When an O atom (bonded to 1 In and 2 Ga; 3.70 Å from the defect) at an O vacancy (charge 0; the missing O was bonded to 3 In and 1 Ga; nearest metals In at 1.7 Å, Ga at 1.8 Å, In at 2.2 Å, In at 2.6 Å and Ga at 3.0 Å) in amorphous In-Ga mixed oxide with a molar In-to-Ga ratio of 1:1 is calculated with r2SCAN (remark: such values missed their lab check; a learned potential made the glass), the quadrupole coupling C_Q of ¹⁷O is 3.60 MHz and the field-gradient asymmetry η is 0.88.